Calculated properties

Ba₂HgSOBr₂ (Cm) by PBEsol → ε_s 10.0
Cs₂TiBr₄Cl₂ (I4/mmm) by PBEsol → volume 32.2 Å³ per atom
SrRhGa (P4/nmm) by r²SCAN+SOC → volume 23.9 Å³ per atom
LaYTa₂O₈ (P2), (001) in-plane biaxial strain of +2.4%, no out-of-plane cell relaxation by r2SCAN (remark: without LO-TO splitting) → highest Γ-point phonon frequency 777 cm^-1
La₂AgAuIn₂Ga₄ (C2) by r²SCAN+SOC → E_form -0.61 eV per atom
KBaP (F4̄3m) by r2SCAN → ε_s 9.9
MnFe₂Al (Fm3̄m), fixed MnFe₂Ga cell by PBEsol+DMFT → maximum PM-phase persistent d-shell moment 2.788 Bohr magnetons, maximum short-time (τ = 0) d-shell moment 3.135 Bohr magnetons
SrAgZn (Imm2) by HSEsol → electronic density of states near the Fermi level (within about 0.2 eV) 0.484 states/eV per atom